Calculated properties

CaF2 in Fm-3m, biaxial ε∥ = -1%, (001) plane / HSE06 / calculated lowest direct band-gap energy E_dir: 9.806 eV; vs experimental value: unstrained CaF2 (fluorite, Fm-3m): smallest direct gap = 11.7 eV (single crystal, Γ15-Γ1 interband transition, above exciton peak, reflection spectra)
InP, -2% uniaxial deformation along [111] / GW (G0W0 from PBE) / calculated lowest direct band-gap energy E_dir: 1.135 eV; vs experimental value: unstrained InP (zincblende, F-43m): band gap = 1.34 eV (300 K, direct)